α-AlF3(01-12) with one added AlF3 unit, reaction Al* + F* + H(Me2amd)(g) → Al(Me2amd)* + HF(g) (Me2amd = N,N'-dimethylacetamidinate) at the added Al atom (originally bonded to 5 F), 1.92 nm² cell
functional: rev-vdW-DF2//r2SCAN+rVV10
remark: not checked against measurements; a state may be metastable
reaction energy of the ligand's uptake: -0.02 eV

sixfold-coordinated site on ScF3(100), reaction Sc* + F* + CH4(g) → Sc(CH3)* + HF(g) at a top Sc atom (originally bonded to 6 F), 1.62 nm² slab cell
functional: r2SCAN+rVV10
remark: not checked against measurements
reaction energy of the ligand's uptake: 2.71 eV

(10-14) facet of NiCl2, reaction Ni* + Cl* + Hdmae(g) → Ni(dmae)* + HCl(g) (dmae = 2-dimethylaminoethoxide) at a top Ni atom (originally bonded to 5 Cl), 1.44 nm² slab cell
functional: RPBE//r2SCAN+rVV10
remark: not checked against measurements
reaction energy of the ligand's uptake: 0.30 eV

(100) facet of HfF4, reaction Hf(CF3COO)* + F* + CF3COOH(g) → Hf(CF3COO)2* + HF(g) at a top Hf atom (originally bonded to 6 F), 1.52 nm² slab cell
functional: rev-vdW-DF2//r2SCAN+rVV10
remark: not checked against measurements
reaction energy of the ligand's uptake: -0.31 eV